Simulation summary

zirconium titanium nitride (ZrTiN2) in No. 194; r²SCAN; shear modulus 182 GPa; E-modulus 447 GPa
As2Ge3Mg2Te in No. 115; r²SCAN+rVV10; shear modulus 22 GPa; E-modulus 59 GPa
mercury cadmium sulfide (HgCd3S4) in No. 215; r²SCAN+rVV10; shear modulus 15 GPa; E-modulus 42 GPa
zinc beryllium sulfide (Zn20BeS20) in No. 1; r²SCAN; shear modulus 33 GPa; E-modulus 86 GPa
Ta6NbVP8 in Pmm2; GGA-PBEsol; shear modulus 125 GPa; E-modulus 314 GPa
In2SeS2 in R-3m; r²SCAN+rVV10; shear modulus 24 GPa; E-modulus 59 GPa
titanium tin nitride (Ti2SnN) in No. 194; r²SCAN; shear modulus 80 GPa; E-modulus 202 GPa
wurtzite-derived BeN2Si; r²SCAN; shear modulus 187 GPa; E-modulus 444 GPa
scandium hafnium oxide (Sc15HfO24) in No. 148; r²SCAN; shear modulus 85 GPa; E-modulus 220 GPa
MgWO4·H2O in P-1; r²SCAN; shear modulus 33 GPa; E-modulus 77 GPa
AlLiSb2Se2Sr3 in No. 10; r²SCAN+rVV10; shear modulus 29 GPa; E-modulus 72 GPa
copper antimonide (Cu3Sb) in No. 63; r²SCAN; shear modulus 31 GPa; E-modulus 84 GPa
Cd2Zn2TeSe3 in C2; r²SCAN+rVV10; shear modulus 20 GPa; E-modulus 54 GPa
iron gallium aluminum selenide (FeGaAlSe4) in No. 156; r²SCAN; shear modulus 15 GPa; E-modulus 39 GPa
Nb3O26SbTi8 in No. 10; r²SCAN+U; shear modulus 66 GPa; E-modulus 176 GPa
Sc3GeTe in P4/nmm; r²SCAN; shear modulus 48 GPa; E-modulus 119 GPa